Calculations on AlFe₄Hf₃ in P4/mmm with r²SCAN yield a per-atom electron population of the occupied Hf(5d) states of 3.2, a centroid of the occupied Hf 5d PDOS (EF = 0) of -2.37 eV, a per-atom electron population of the occupied Fe(3d) states of 6.9, a centroid of the occupied Fe 3d PDOS (EF = 0) of -1.95 eV, a per-atom electron population of the occupied Al(3p) states of 2.4 and a centroid of the occupied Al 3p PDOS (EF = 0) of -3.76 eV. Calculations on HfCo2Ni in P4/mmm with r²SCAN yield a per-atom electron population of the occupied Hf(5d) states of 3.3, a centroid of the occupied Hf 5d PDOS (EF = 0) of -3.15 eV, a per-atom electron population of the occupied Co(3d) states of 7.8, a centroid of the occupied Co 3d PDOS (EF = 0) of -2.24 eV, a per-atom electron population of the occupied Ni(3d) states of 8.8 and a centroid of the occupied Ni 3d PDOS (EF = 0) of -2.22 eV. With r²SCAN+rVV10, we obtain for AlC₃Y₃ in Pmma a per-atom electron population of the occupied Y(4d) states of 1.9, a centroid of the occupied Y 4d PDOS (EF = 0) of -2.80 eV, a per-atom electron population of the occupied Al(3p) states of 2.1, a centroid of the occupied Al 3p PDOS (EF = 0) of -2.33 eV, a per-atom electron population of the occupied C(2p) states of 3.2 and a centroid of the occupied C 2p PDOS (EF = 0) of -3.84 eV. With r²SCAN+rVV10, we obtain for AgBaP in P6₃/mmc a per-atom electron population of the occupied Ba(5p) states of 6.0, a Ba 5p-band center vs. VBM (occupied states) of -13.76 eV, a per-atom electron population of the occupied Ag(4d) states of 9.8, an Ag 4d-band center vs. VBM (occupied states) of -5.26 eV, a per-atom electron population of the occupied P(3p) states of 4.7 and a P 3p-band center vs. VBM (occupied states) of -2.45 eV. With r²SCAN+rVV10, we obtain for BeCN₂ in Cm a per-atom electron population of the occupied C(2p) states of 1.8, a C 2p-band center vs. VBM (occupied states) of -6.47 eV, a per-atom electron population of the occupied N(2p) states of 3.9 and a N 2p-band center vs. VBM (occupied states) of -4.57 eV. Calculations on BiPd₈Si₂ in C2/m with r²SCAN yield a per-atom electron population of the occupied Pd(4d) states of 9.3, a centroid of the occupied Pd 4d PDOS (EF = 0) of -3.13 eV, a per-atom electron population of the occupied Si(3p) states of 2.6, a centroid of the occupied Si 3p PDOS (EF = 0) of -4.70 eV, a per-atom electron population of the occupied Bi(6s) states of 1.7 and a centroid of the occupied Bi 6s PDOS (EF = 0) of -11.42 eV. With r²SCAN, we obtain for Sc4PtCu3 in P4/mmm a per-atom electron population of the occupied Sc(3d) states of 1.9, a centroid of the occupied Sc 3d PDOS (EF = 0) of -2.16 eV, a per-atom electron population of the occupied Pt(5d) states of 9.0, a centroid of the occupied Pt 5d PDOS (EF = 0) of -3.98 eV, a per-atom electron population of the occupied Cu(3d) states of 9.7 and a centroid of the occupied Cu 3d PDOS (EF = 0) of -3.29 eV. With r²SCAN, we obtain for Sc12Cu5Sn in Immm a per-atom electron population of the occupied Sn(5p) states of 3.6 and a centroid of the occupied Sn 5p PDOS (EF = 0) of -2.58 eV. Calculations on O₄Pt₃Tl in Fm3̄m with r²SCAN yield a per-atom electron population of the occupied Tl(6s) states of 1.5, a Tl 6s-band center vs. VBM (occupied states) of -4.32 eV, a per-atom electron population of the occupied Tl(6p) states of 0.9, a Tl 6p-band center vs. VBM (occupied states) of -3.33 eV, a per-atom electron population of the occupied Pt(5d) states of 8.3 and a Pt 5d-band center vs. VBM (occupied states) of -2.22 eV. Calculations on Ag₃Pd₄Zn in I4/mmm with r²SCAN yield a per-atom electron population of the occupied Pd(4d) states of 9.6, a centroid of the occupied Pd 4d PDOS (EF = 0) of -2.11 eV, a per-atom electron population of the occupied Ag(4d) states of 9.8, a centroid of the occupied Ag 4d PDOS (EF = 0) of -4.17 eV, a per-atom electron population of the occupied Zn(3d) states of 10 and a centroid of the occupied Zn 3d PDOS (EF = 0) of -6.84 eV. With r²SCAN, we obtain for Ca₆Ga₅Mg in Cmmm a per-atom electron population of the occupied Ga(4s) states of 1.6, a centroid of the occupied Ga 4s PDOS (EF = 0) of -5.79 eV, a per-atom electron population of the occupied Ga(4p) states of 2.9 and a centroid of the occupied Ga 4p PDOS (EF = 0) of -1.37 eV. With r²SCAN, we obtain for Al₂Cu₄Sr₃ in C2/m a per-atom electron population of the occupied Cu(3d) states of 9.8, a centroid of the occupied Cu 3d PDOS (EF = 0) of -3.12 eV, a per-atom electron population of the occupied Al(3p) states of 3.2 and a centroid of the occupied Al 3p PDOS (EF = 0) of -2.09 eV. Calculations on CrO₄Sr₂ in Pna2₁ with r²SCAN+U yield a per-atom electron population of the occupied Cr(3d) states of 4.0, a Cr 3d-band center vs. VBM (occupied states) of -3.68 eV, a per-atom electron population of the occupied O(2p) states of 5.1 and an O 2p-band center vs. VBM (occupied states) of -3.55 eV. With r²SCAN, we obtain for Cu₅Pt₂ in C2/m a per-atom electron population of the occupied Pt(5d) states of 9.2, a centroid of the occupied Pt 5d PDOS (EF = 0) of -3.24 eV, a per-atom electron population of the occupied Cu(3d) states of 9.8 and a centroid of the occupied Cu 3d PDOS (EF = 0) of -2.72 eV. Calculations on CaSb2O4 in P42/mbc with r²SCAN yield a per-atom electron population of the occupied Sb(5s) states of 1.5, a Sb 5s-band center vs. VBM (occupied states) of -6.05 eV, a per-atom electron population of the occupied Sb(5p) states of 1.6, a Sb 5p-band center vs. VBM (occupied states) of -3.22 eV, a per-atom electron population of the occupied O(2p) states of 5.1 and an O 2p-band center vs. VBM (occupied states) of -2.65 eV. With r²SCAN, we obtain for AuBaLa in Cmcm a per-atom electron population of the occupied Ba(5p) states of 6.0, a centroid of the occupied Ba 5p PDOS (EF = 0) of -14.18 eV, a per-atom electron population of the occupied La(5d) states of 2.5, a centroid of the occupied La 5d PDOS (EF = 0) of -0.99 eV, a per-atom electron population of the occupied La(4f) states of 0.1 and a centroid of the occupied La 4f PDOS (EF = 0) of -1.37 eV. With r²SCAN, we obtain for Al₄Li₉ in C2/m a per-atom electron population of the occupied Al(3p) states of 2.9 and a centroid of the occupied Al 3p PDOS (EF = 0) of -1.84 eV. Calculations on Y2RhAuAl4 in Amm2 with r²SCAN yield a per-atom electron population of the occupied Al(3p) states of 2.3 and a centroid of the occupied Al 3p PDOS (EF = 0) of -2.92 eV. Calculations on Au₂BaZn₄ in Pnma with r²SCAN yield a per-atom electron population of the occupied Ba(5p) states of 6.0, a centroid of the occupied Ba 5p PDOS (EF = 0) of -13.63 eV, a per-atom electron population of the occupied Au(5d) states of 9.8, a centroid of the occupied Au 5d PDOS (EF = 0) of -4.94 eV, a per-atom electron population of the occupied Zn(3d) states of 10 and a centroid of the occupied Zn 3d PDOS (EF = 0) of -7.48 eV. With r²SCAN, we obtain for Ga₂TiV in P4/mmm a per-atom electron population of the occupied Ti(3d) states of 3.0, a centroid of the occupied Ti 3d PDOS (EF = 0) of -1.55 eV, a per-atom electron population of the occupied V(3d) states of 3.9, a centroid of the occupied V 3d PDOS (EF = 0) of -1.93 eV, a per-atom electron population of the occupied Ga(4s) states of 1.1 and a centroid of the occupied Ga 4s PDOS (EF = 0) of -7.29 eV. Calculations on C₁₃H₂₁Cl₂Ir in P1̄ with r²SCAN+rVV10 yield a per-atom electron population of the occupied Ir(5d) states of 7.3, an Ir 5d-band center vs. VBM (occupied states) of -1.94 eV, a per-atom electron population of the occupied C(2p) states of 3.2, a per-atom electron population of the occupied H(1s) states of 0.6, a H 1s-band center vs. VBM (occupied states) of -4.96 eV and a per-atom electron population of the occupied Cl(3p) states of 5.5. Calculations on Ga₄InNi in P2₁/m with r²SCAN yield a per-atom electron population of the occupied Ni(3d) states of 8.9, a centroid of the occupied Ni 3d PDOS (EF = 0) of -2.35 eV, a per-atom electron population of the occupied In(5s) states of 1.1, a centroid of the occupied In 5s PDOS (EF = 0) of -5.10 eV, a per-atom electron population of the occupied In(5p) states of 1.7 and a centroid of the occupied In 5p PDOS (EF = 0) of -4.36 eV. With r²SCAN+rVV10, we obtain for Bi₂Ge₂Sr₅ in Cmce a per-atom electron population of the occupied Bi(6p) states of 4.8 and a centroid of the occupied Bi 6p PDOS (EF = 0) of -1.29 eV. Calculations on AlAuGaZr in Pmmm with r²SCAN yield a per-atom electron population of the occupied Ga(4p) states of 2.3, a centroid of the occupied Ga 4p PDOS (EF = 0) of -3.45 eV, a per-atom electron population of the occupied Al(3p) states of 2.1 and a centroid of the occupied Al 3p PDOS (EF = 0) of -3.72 eV.